DFT results

Task: estimate the HSE03 result for a Fe₄MgRh₅(110) slab [P4/mmm] (d_slab = 8.4 Å).
Answer: workfunction 4.54 eV